Within DFT-r2SCAN, Pb_Sn in SnAg4La [F-43m] (25% Pb) is found to have a density of states within about 0.4 eV of the Fermi level of 0.472 states/eV per atom. InZnSc [P31m] was studied in DFT-HSE06, where its density of states within about 0.4 eV of the Fermi level equals 0.497 states/eV per atom. Within DFT-HSE06, Hf_Zr[0] in ZrHf3Sb2As2 [P3m1] (32-atom cell) is found to have a density of states within about 0.4 eV of the Fermi level of 0.229 states/eV per atom. Within DFT-r2SCAN, B_C in SnSi4CGe4 [I-4m2] (1 in 5) is found to have a density of states within about 0.4 eV of the Fermi level of 0.119 states/eV per atom. AgNiMg2 [Fm-3m] was studied in DFT-HSE06, where its density of states within about 0.4 eV of the Fermi level equals 0.323 states/eV per atom. Within DFT (LDA), Si_C[0] (next to 3 Ta and 3 Ti) in Ti2TaC2Si [P-3m1] (48-atom cell) is found to have a density of states within about 0.4 eV of the Fermi level of 0.288 states/eV per atom. Within DFT-PBEsol, Va_In[0] (site 2 of 4) in In9Y2Ca [P4/mmm] (24-atom cell) (remark: doubtful) is found to have a density of states within about 0.4 eV of the Fermi level of 0.483 states/eV per atom. Zn_Si (10-fold site) in W3Si4 [I4/mmm] (2.78% Zn) was studied in AM05, where its density of states within about 0.4 eV of the Fermi level equals 0.236 states/eV per atom. Within DFT-HSE06, Y2RuFe3 [P63/mmc] is found to have a density of states within about 0.4 eV of the Fermi level of 0.502 states/eV per atom, a spin polarisation near the Fermi level of -38.36 % and a largest spin moment on one atom of 2.964 μB. H_i[0] in Zn2Ru2YC [P4/mmm] (24-atom cell) was studied in optB88-vdW, where its density of states within about 0.4 eV of the Fermi level equals 0.436 states/eV per atom. A neutral Pd vacancy (12-fold site) in Pd5SnSi [P4/mmm] (28-atom cell) was studied in optB88-vdW, where its density of states within about 0.4 eV of the Fermi level equals 0.249 states/eV per atom. Within BEEF-vdW, ZnHf4 [Fmmm] is found to have a density of states within about 0.4 eV of the Fermi level of 1.055 states/eV per atom. Within DFT-PBEsol, Y_Mg[0] in PtY3Mg3Si2 [P-62m] (27-atom cell) is found to have a density of states within about 0.4 eV of the Fermi level of 0.410 states/eV per atom. Within r2SCAN+SOC, Zr substituting for In in D019 Ti3In [P63/mmc] (25% Zr) is found to have a density of states within about 0.4 eV of the Fermi level of 1.110 states/eV per atom. Mn_Rh in CoRhRu [P3m1] (1 in 9) was studied in DFT-r2SCAN, where its density of states within about 0.4 eV of the Fermi level equals 1.129 states/eV per atom, its spin polarisation near the Fermi level equals -13.80 % and its largest spin moment on one atom equals 3.510 μB. Within DFT (LDA), ZnRhSc2 [Fm-3m] is found to have a density of states within about 0.4 eV of the Fermi level of 0.627 states/eV per atom. H_O in Bi3Se3O [P63/m] (1 in 4) was studied in DFT-r2SCAN (remark: doubtful), where its density of states within about 0.4 eV of the Fermi level equals 0.377 states/eV per atom. Sn_Al in Al2Ga8Zn [Cmmm] (1 in 6) was studied in DFT-PBEsol (remark: doubtful: it relaxed to a cell whose proportions differ from the given one's by over 8%), where its density of states within about 0.4 eV of the Fermi level equals 0.384 states/eV per atom. Within HISS, Nb3Ta13 [Amm2] is found to have a density of states within about 0.4 eV of the Fermi level of 1.047 states/eV per atom. Within DFT-PBEsol, Au_Ni (site 1 of 3) in SnNi7 [P-6m2] (1 in 21) is found to have a density of states within about 0.4 eV of the Fermi level of 1.438 states/eV per atom, a spin polarisation near the Fermi level of -32.49 %, a net spin moment of the cell of 5.941 μB and a largest spin moment on one atom of 0.567 μB. Within DFT-r2SCAN, Hf2Te3 [R-3] is found to have a density of states within about 0.4 eV of the Fermi level of 0.446 states/eV per atom. Pb_Ag in Ag4LaMg8 [I4/mmm] (6.25% Pb) was studied in DFT-r2SCAN, where its density of states within about 0.4 eV of the Fermi level equals 0.481 states/eV per atom. Fe6YSi6 [P6/mmm] was studied in BEEF-vdW, where its density of states within about 0.4 eV of the Fermi level equals 0.851 states/eV per atom, its spin polarisation near the Fermi level equals -37.88 % and its largest spin moment on one atom equals 1.402 μB. Within r2SCAN+SOC, Li substituting for Mg in MgYSn2 [P4/mmm] (1 in 8) is found to have a density of states within about 0.4 eV of the Fermi level of 0.447 states/eV per atom.